Calculated properties

Formula  Case  Functional  Remark  Gibbs energy barrier at 25 °C (largest rise from the reactants or any minimum reached first) [kJ/mol]
HF2⁻-mediated Zr–O bond scission in the ZrO2 model cluster Zr(OH)3-OZr(OH)3 in water  with 6 more explicit water molecules and 1 mol dm⁻³ etchant, entering group attaches to the metal first, not the most favourable route found  r2SCAN-D4/SMD//B3LYP-D4  this method missed its lab check; the metal has fewer neighbors than in many solids, so may react far more easily than its film; the metal may hold too few waters; ωB97M-V's barriers on metals are below measured ones; forms with a further bridge, which can be much lower, were left out  51.9
the aqueous cleavage of the Ge-O bond of Ge(OH)3-OGe(OH)3 (a cluster model of GeO2) by H3PO4  6 further explicit waters, etchant at 1 mol/L, an alternative to the lowest path found, associative path  LC-ωPBE-D3(BJ)/SMD//B3LYP-D4  this method missed its lab check; rough, as a constrained structure stands in for a saddle  49.0